Simulation summary

non-crystalline In–Ga–Zn oxide with [In]:[Ga]:[Zn] = 3:1:2, O atom (neighbours Zn at 2.07 Å (which has 4 O), In at 2.15 Å (5 O), In at 2.20 Å (5 O), In at 2.25 Å (5 O); 3.34 Å from the defect) at an O vacancy (charge +2; the missing O was bonded to 3 In and 1 Zn; nearest metals Zn at 1.9 Å, In at 1.9 Å, In at 2.6 Å, In at 2.9 Å and In at 3.0 Å), broadened by 1 eV, energy scale aligned to the experimental peak of ZnO by r2SCAN with half a core hole (remark: not checked against measurements; a learned potential made the glass) -> cross section at the 1st of 2 maxima in the O K-edge NEXAFS spectrum 1.57 Mb, O K-edge absorption cross section at the 2nd of 2 peaks 0.97 Mb
non-crystalline In–Ga–Zn oxide with [In]:[Ga]:[Zn] = 5:1:6, O atom (neighbours Zn at 1.98 Å (which has 5 O), In at 2.08 Å (5 O), In at 2.18 Å (6 O), Zn at 2.38 Å (5 O)), non-defective cell, melt-quench realization 1, spectrum broadened by 1 eV, photon energies calibrated using the experimental ZnO peak by r2SCAN with a full core hole (remark: not checked against measurements; a learned potential made the glass) -> cross section at the 1st of 3 maxima in the O K-edge NEXAFS spectrum 1.02 Mb, O K-edge absorption cross section at the 2nd of 3 peaks 0.72 Mb, O K-edge absorption cross section at the 3rd of 3 peaks 0.43 Mb
amorphous In-Zn-O with In:Zn = 1:1, O atom (neighbours Zn at 1.97 Å (which has 3 O), In at 2.12 Å (5 O), In at 2.23 Å (5 O), In at 2.27 Å (6 O); 2.7 Å from the defect) at an O vacancy (charge +2; the missing O was bonded to 2 In and 2 Zn; nearest metals Zn at 2.3 Å, In at 2.5 Å, In at 2.7 Å, Zn at 3.1 Å and Zn at 3.2 Å), broadened by 1 eV, energy scale aligned to the experimental peak of ZnO by r2SCAN with half a core hole (remark: not checked against measurements; a learned potential made the glass) -> cross section at the 1st of 2 maxima in the O K-edge NEXAFS spectrum 1.15 Mb, O K-edge absorption cross section at the 2nd of 2 peaks 0.83 Mb
non-crystalline InGaZnO4 formed by cooling at 270 kelvin per picosecond, O atom (neighbours Zn at 1.98 Å (which has 4 O), Zn at 1.99 Å (5 O), In at 2.04 Å (4 O), Zn at 2.18 Å (4 O); 3.21 Å from the defect) at an O vacancy (charge +2; the missing O was bonded to 2 In and 1 Ga; nearest metals Ga at 1.9 Å, In at 2.4 Å, In at 2.6 Å, Ga at 3.5 Å and Ga at 3.5 Å), broadened by 1 eV, energy scale aligned to the experimental peak of ZnO by r2SCAN with a full core hole (remark: not checked against measurements; a learned potential made the glass) -> cross section at the 1st of 5 maxima in the O K-edge NEXAFS spectrum 0.35 Mb, O K-edge absorption cross section at the 2nd of 5 peaks 0.97 Mb, O K-edge absorption cross section at the 3rd of 5 peaks 0.76 Mb, σ_abs at the 4th of 5 O K-edge maxima 0.52 Mb, σ_abs at the 5th of 5 O K-edge maxima 0.42 Mb
amorphous In-Ga-O with In:Ga = 3:1, O atom (neighbours Ga at 1.92 Å (which has 4 O), In at 2.07 Å (5 O), In at 2.24 Å (6 O)), non-defective cell, melt-quench realization 3, spectrum broadened by 1 eV, photon energies calibrated using the experimental ZnO peak by r2SCAN with half a core hole (remark: not checked against measurements; a learned potential made the glass) -> cross section at the 1st of 3 maxima in the O K-edge NEXAFS spectrum 1.02 Mb, O K-edge absorption cross section at the 2nd of 3 peaks 1.11 Mb, O K-edge absorption cross section at the 3rd of 3 peaks 0.85 Mb
amorphous In-Ga-Zn oxide (In:Ga:Zn = 10:1:1), O atom (of a hydroxyl; neighbours In at 2.08 Å (which has 5 O), In at 2.13 Å (6 O); H at 0.970 Å; 0.97 Å from the defect) at interstitial H (charge +1; as a hydroxyl; nearest metals In at 2.5 Å, In at 2.7 Å, Ga at 2.7 Å, In at 2.8 Å and In at 2.9 Å), 1 eV broadening, energy scale calibrated to ZnO's measured peak by LAK with a full core hole on r2SCAN geometries (remark: not checked against measurements; a learned potential made the glass; includes a lasting rearrangement of the glass) -> cross section at the 1st of 4 maxima in the O K-edge NEXAFS spectrum 1.12 Mb, O K-edge absorption cross section at the 2nd of 4 peaks 0.91 Mb, O K-edge absorption cross section at the 3rd of 4 peaks 0.92 Mb, σ_abs at the 4th of 4 O K-edge maxima 0.54 Mb
non-crystalline In–Ga–Zn oxide with [In]:[Ga]:[Zn] = 3:1:1, mean spectrum of 8 random O atoms, non-defective cell, melt-quench realization 2, spectrum broadened by 1 eV, photon energies calibrated using the experimental ZnO peak by LAK with a full core hole on r2SCAN geometries (remark: not checked against measurements; a learned potential made the glass) -> cross section at the 1st of 2 maxima in the O K-edge NEXAFS spectrum 0.91 Mb, O K-edge absorption cross section at the 2nd of 2 peaks 0.65 Mb
amorphous Ga2O3 (a-Ga2O3), O atom (neighbours Ga at 1.87 Å (which has 4 O), Ga at 1.90 Å (4 O), Ga at 1.92 Å (4 O); 2.81 Å from the defect) at an O vacancy (charge 0; the missing O was bonded to 3 Ga; nearest metals Ga at 1.5 Å, Ga at 1.6 Å, Ga at 2.2 Å, Ga at 3.4 Å and Ga at 3.5 Å), broadened by 1 eV, energy scale aligned to the experimental peak of ZnO by r2SCAN with a full core hole (remark: not checked against measurements; a learned potential made the glass) -> cross section at the 1st of 2 maxima in the O K-edge NEXAFS spectrum 1.61 Mb, O K-edge absorption cross section at the 2nd of 2 peaks 0.99 Mb
non-crystalline In–Ga–Zn oxide with [In]:[Ga]:[Zn] = 1:2:1, O atom (neighbours Ga at 1.85 Å (which has 4 O), Ga at 1.96 Å (5 O), Zn at 2.08 Å (5 O), In at 2.19 Å (5 O)), non-defective cell, melt-quench realization 2, spectrum broadened by 1 eV, photon energies calibrated using the experimental ZnO peak by LAK with a full core hole on r2SCAN geometries (remark: not checked against measurements; a learned potential made the glass) -> cross section at the 1st of 3 maxima in the O K-edge NEXAFS spectrum 1.11 Mb, O K-edge absorption cross section at the 2nd of 3 peaks 0.78 Mb, O K-edge absorption cross section at the 3rd of 3 peaks 0.69 Mb
non-crystalline In–Ga–Zn oxide with [In]:[Ga]:[Zn] = 5:1:3, O atom (neighbours Ga at 1.93 Å (which has 5 O), Zn at 2.04 Å (4 O), Zn at 2.08 Å (5 O), In at 2.21 Å (6 O)), non-defective cell, melt-quench realization 3, spectrum broadened by 1 eV, photon energies calibrated using the experimental ZnO peak by r2SCAN with a full core hole (remark: not checked against measurements; a learned potential made the glass) -> cross section at the 1st of 3 maxima in the O K-edge NEXAFS spectrum 1.14 Mb, O K-edge absorption cross section at the 2nd of 3 peaks 0.62 Mb, O K-edge absorption cross section at the 3rd of 3 peaks 0.81 Mb
amorphous In-Ga oxide (In:Ga = 1:1), O atom (neighbours Ga at 1.89 Å (which has 5 O), In at 2.02 Å (6 O), In at 2.19 Å (5 O)), defect-free, quenched sample 1, 1 eV broadening, energy scale calibrated to ZnO's measured peak by r2SCAN with a full core hole (remark: not checked against measurements; a learned potential made the glass) -> cross section at the 1st of 3 maxima in the O K-edge NEXAFS spectrum 0.98 Mb, O K-edge absorption cross section at the 2nd of 3 peaks 0.63 Mb, O K-edge absorption cross section at the 3rd of 3 peaks 0.65 Mb
non-crystalline In–Ga–Zn oxide with [In]:[Ga]:[Zn] = 1:3:2, O atom (neighbours Ga at 1.82 Å (which has 4 O), Zn at 1.98 Å (5 O), In at 2.05 Å (5 O)), non-defective cell, melt-quench realization 3, spectrum broadened by 1 eV, photon energies calibrated using the experimental ZnO peak by LAK with a full core hole on r2SCAN geometries (remark: not checked against measurements; a learned potential made the glass) -> cross section at the 1st of 4 maxima in the O K-edge NEXAFS spectrum 1.16 Mb, O K-edge absorption cross section at the 2nd of 4 peaks 0.84 Mb, O K-edge absorption cross section at the 3rd of 4 peaks 0.42 Mb, σ_abs at the 4th of 4 O K-edge maxima 0.44 Mb
amorphous In-Zn-O with In:Zn = 1:3, O atom (neighbours Zn at 2.00 Å (which has 4 O), Zn at 2.02 Å (4 O), Zn at 2.13 Å (4 O), In at 2.16 Å (5 O)), non-defective cell, melt-quench realization 1, spectrum broadened by 1 eV, photon energies calibrated using the experimental ZnO peak by r2SCAN with half a core hole (remark: not checked against measurements; a learned potential made the glass) -> cross section at the 1st of 3 maxima in the O K-edge NEXAFS spectrum 0.86 Mb, O K-edge absorption cross section at the 2nd of 3 peaks 1.14 Mb, O K-edge absorption cross section at the 3rd of 3 peaks 1.13 Mb
amorphous In-Ga-Zn oxide (In:Ga:Zn = 1:1:2), mean spectrum of 8 random O atoms, defect-free, quenched sample 2, 1 eV broadening, energy scale calibrated to ZnO's measured peak by LAK with a full core hole on r2SCAN geometries (remark: not checked against measurements; a learned potential made the glass) -> O K-edge peak absorption cross section (single peak) 0.90 Mb
non-crystalline In–Ga–Zn oxide with [In]:[Ga]:[Zn] = 1:1:4, O atom (neighbours Zn at 2.01 Å (which has 4 O), In at 2.10 Å (5 O), Zn at 2.10 Å (5 O), In at 2.17 Å (5 O)), non-defective cell, melt-quench realization 3, spectrum broadened by 1 eV, photon energies calibrated using the experimental ZnO peak by r2SCAN with a full core hole (remark: not checked against measurements; a learned potential made the glass) -> cross section at the 1st of 5 maxima in the O K-edge NEXAFS spectrum 0.73 Mb, O K-edge absorption cross section at the 2nd of 5 peaks 0.79 Mb, O K-edge absorption cross section at the 3rd of 5 peaks 0.71 Mb, σ_abs at the 4th of 5 O K-edge maxima 0.74 Mb, σ_abs at the 5th of 5 O K-edge maxima 0.43 Mb
non-crystalline In–Ga–Zn oxide with [In]:[Ga]:[Zn] = 1:3:6, O atom (neighbours Zn at 1.98 Å (which has 4 O), Zn at 2.01 Å (3 O), Zn at 2.03 Å (4 O), In at 2.09 Å (4 O)), non-defective cell, melt-quench realization 1, spectrum broadened by 1 eV, photon energies calibrated using the experimental ZnO peak by r2SCAN with a full core hole (remark: not checked against measurements; a learned potential made the glass) -> cross section at the 1st of 4 maxima in the O K-edge NEXAFS spectrum 0.92 Mb, O K-edge absorption cross section at the 2nd of 4 peaks 1.16 Mb, O K-edge absorption cross section at the 3rd of 4 peaks 0.39 Mb, σ_abs at the 4th of 4 O K-edge maxima 0.34 Mb